Simulation summary

| crystal | case | method | remark | infrared band strength per cell for out-of-plane polarisation [km/mol] |
|---|---|---|---|---|
| α-cristobalite SiO2(101) with a single-silanol density of 4.9 nm⁻² | band of the O-H stretch of weakly hydrogen-bonded OH bonded to Si (the higher in wavenumber of 2 such; 3 modes per cell) at the reacting site before the step O-H* + HfCl4 → O-HfCl3* + HCl, cell covering 1.6 square nanometres | r2SCAN+rVV10 | not checked against measurements | 13 |